Simulation summary

| Compound | System | Functional | Remark | Result |
|---|---|---|---|---|
| Ti5Sn3 on 3C-SiC(110) | - | r2SCAN | - | interface energy E_int 1.10 J/m2 |
| ErSi/c-BN(110) contact | - | r2SCAN | - | interface energy E_int 2.69 J/m2 |
| rhombohedral KLaS₂(0001) on trigonal Ge₂Sb₂Te₅(0001) | - | r²SCAN+rVV10 with HSE06 band edges | - | VBM of the film relative to the substrate 0.11 eV; CBM of the film relative to the substrate 3.23 eV |
| Co(0001)/PtCoO₂(011̄2) (delafossite type) | - | r²SCAN+rVV10 | - | work of separation 2.73 J/m2; Wad (capped at 2γ_metal) 2.73 J/m2; equilibrium contact angle 86 degrees; interfacial separation 1.78 Å |
| Sr₀.₆Si₀.₄O₁.₄ gate dielectric on 4H-SiC | - | dielectric-dependent PBE0 | a learned potential made the glass | computed energy gap of the insulator 6.364 eV |
| film of cubic TiN(100) on orthorhombic TiP₂S₆(110) | - | r²SCAN+rVV10 with HSE06 band edges | this method failed a lab check: a barrier's change between two metals on one substrate | φBn 0.35 eV; φBp 1.97 eV |
| I41/amd BaCu2O2(001) on P4/nmm LaCuOSe(102) | - | r²SCAN+rVV10 with HSE06 band edges | - | VBM of the film relative to the substrate -0.73 eV; CBM of the film relative to the substrate -0.77 eV |
| tetragonal PrSF(001) grown on tetragonal LaOF(001) | - | r²SCAN+rVV10 | - | work of separation 1.69 J/m2; shortest nearest-neighbour distance across the interface 2.32 Å; interface dipole barrier 0.39 eV |
| hexagonal GaN(101̄0) grown on 4H SiC(101̄0) | - | r²SCAN+rVV10 | - | work of separation 3.11 J/m2; shortest nearest-neighbour distance across the interface 1.66 Å; interface dipole barrier -0.47 eV |
| film of hexagonal Zr(101̄1) on orthorhombic InS(101) | - | r²SCAN+rVV10 with HSE06 band edges | this method failed a lab check: a barrier's change between two metals on one substrate | φBn 0.61 eV; φBp 1.28 eV |
| IrSn₂/Ge(111) contact | - | r2SCAN | - | interface energy E_int 0.69 J/m2 |
| Sc₀.₅Si₀.₅O₁.₅N₀.₁₇ gate dielectric on GaN | - | r²SCAN with hybrid band edges | a learned potential made the glass; this method failed a lab check: barrier for electrons | conduction band offset (CBO, barrier for electrons) 2.803 eV |
| cubic NaBr(100) grown on trigonal Sm₂O₂S(011̄1) | - | r²SCAN+rVV10 | - | work of separation 0.33 J/m2; shortest nearest-neighbour distance across the interface 2.34 Å; interface dipole barrier -0.14 eV |
| Nb(110)/CoSi(001) (FeSi type) | - | r²SCAN+rVV10 | this method failed its lab check | work of separation 4.31 J/m2; Wad (capped at 2γ_metal) 4.31 J/m2; equilibrium contact angle 42 degrees |
| tetragonal MnIr(110) grown on c-BN(110) | - | r²SCAN+rVV10 | this method failed a lab check: work of separation | work of separation 2.24 J/m2 |
| cubic InAs(110) grown on monoclinic InTaO₄(110) | - | r²SCAN+rVV10 | - | work of separation 0.67 J/m2; shortest nearest-neighbour distance across the interface 2.05 Å; interface dipole barrier -0.14 eV |
| R-3m YOF(0001) on Fm-3m ZrN(100) | - | r²SCAN+rVV10 | this method missed its lab check | film k-value (static, out-of-plane) 11.3 |
| Si₀.₉B₀.₁O₁.₁₉N₀.₅₁ gate dielectric on 4H-SiC | - | dielectric-dependent PBE0 | a learned potential made the glass | computed energy gap of the insulator 7.217 eV |
| Te-for-As substitution at the TiN/In₀.₅Ga₀.₅As interface, TiN(001) ∥ In₀.₅Ga₀.₅As(001) | sheet concentration of 1.44×10¹⁴ atoms/cm² | HSE06 | an idealized interface; the same calculation in r2SCAN failed its lab check on Si and Ge | energy change on moving the impurity from the main interface site to the As site in the bulk of In₀.₅Ga₀.₅As 1.18 eV; solute energy measured from the principal interface site (substitutional for As, third In₀.₅Ga₀.₅As atomic plane) 0.81 eV; site energy w.r.t. the main interface site (substituting for As, 1st In₀.₅Ga₀.₅As atomic layer) 0.00 eV |
| InSe(0001) [P6̄m2] on SiO₂(001) [P4₁2₁2] | - | r²SCAN+rVV10 with HSE06 band edges | - | VBM of the film relative to the substrate 3.16 eV; CBM of the film relative to the substrate -3.29 eV |
| crystalline HfScN₂ deposited on Al₂O₃, with 2 interfacial O atoms per nm² | - | r2SCAN | a learned potential made the glass | work function of the separated electrode 4.658 eV; ideal work of separation with unrelaxed surfaces 3.794 J/m2 |
| orthorhombic Ta₅B₆(010) grown on tetragonal NbAs(101) | - | r²SCAN+rVV10 | - | shortest nearest-neighbour distance across the interface 1.96 Å |
| ScIr on InP(001) | - | r²SCAN with HSE06 band edges | this method failed its lab check | φBn 0.23 eV; φBp 1.11 eV |
| cubic RbCaF₃(110) grown on cubic GaSb(110) | - | r²SCAN+rVV10 | - | work of separation 0.78 J/m2; shortest nearest-neighbour distance across the interface 1.98 Å; interface dipole barrier -0.73 eV |